Simulation summary

At the DD-PBE0 on HSE06 geometries level, a Ni dopant on a Ti site (Ni_Ti) in antiferrodistortive O3SrTi (charge -2, spin 1, about C4h symmetry, nucleus: Ni with 6 O at 2.04 Å, part of the defect and with the most spin) (remark: some of the distortion may be the host's own) shows a net spin on the atom (in its Voronoi cell) of 1.698 electrons.

According to PBEsol on HSE06 geometries, a missing C atom complexed with a Sc dopant on a Si site (v_C–Sc_Si) in 4H-CSi (P63mc, hexagonal) (4H polytype, charge 0, spin 1/2, on the hexagonal site of C and the quasi-cubic site of Si, about Cs symmetry, nucleus: Si with 4 C at 1.88 to 1.89 Å, 6.28 Å from the atom with the most spin, mean of 2 alike) has a net spin on the atom (in its Voronoi cell) of 0.010 electrons.

At the DD-PBE0 on HSE06 geometries level, a missing Y atom complexed with a missing O atom (v_Y–v_O) in bixbyite O3Y2 (charge 0, spin 1/2, on the Y site with 6 O at a mean 2.28 Å, about C1 symmetry, nucleus: Y with 6 O at 2.12 to 2.39 Å, 2.39 Å from the atom with the most spin) (remark: this charge is never the stable one) shows a net spin on the atom (in its Voronoi cell) of -0.006 electrons.

At the DD-PBE0 on HSE06 geometries level, a Te dopant on a P site complexed with a Si dopant on a Ga site (Te_P–Si_Ga) in GaP (charge +1, spin 1/2, about C3v symmetry, nucleus: Ga with 4 P at 2.35 to 2.39 Å, 3.93 Å from the atom with the most spin, mean of 6 alike) (remark: this charge is never the stable one) shows a net spin on the atom (in its Voronoi cell) of 0.018 electrons.

At the r²SCAN on HSE06 geometries level, an interstitial Cu atom complexed with a Ga dopant on a Si site (Cu_i–Ga_Si) in α-quartz O2Si (charge -1, spin 1/2, about C1 symmetry, nucleus: Si with 4 O at 1.64 to 1.72 Å and 1 Cu at 2.34 Å, 2.34 Å from the atom with the most spin) (remark: this charge is never the stable one) shows a net spin on the atom (in its Voronoi cell) of 0.188 electrons.

According to PBEsol on HSE06 geometries, a Nb dopant on a Zr site complexed with a La dopant on a Zr site (Nb_Zr–La_Zr) in monoclinic O2Zr (charge -1, spin 1/2, about C1 symmetry, nucleus: Nb with 7 O at 1.98 to 2.29 Å, part of the defect and with the most spin) has a net spin on the atom (in its Voronoi cell) of 0.631 electrons.

At the PBEsol on HSE06 geometries level, Bi on Ge's site next to a vacancy of Ge in diamond-cubic Ge (Fd-3m) (at the measured lattice, charge -2, spin 1/2, about Cs symmetry, nucleus: Bi with 4 Ge at 2.73 to 3.20 Å, part of the defect, 3.29 Å from the atom with the most spin) (remark: probably depends on the cell's size; sensitive to the k-mesh) shows a net spin on the atom (in its Voronoi cell) of 0.009 electrons.

At the PBEsol on HSE06 geometries level, a missing O atom complexed with an Al dopant on a Si site (v_O–Al_Si) in HfO4Si (I41/amd, tetragonal) (charge 0, spin 1/2, about Cs symmetry, nucleus: Hf with 7 O at 2.06 to 2.21 Å, 3.05 Å from the atom with the most spin) shows a net spin on the atom (in its Voronoi cell) of 0.095 electrons.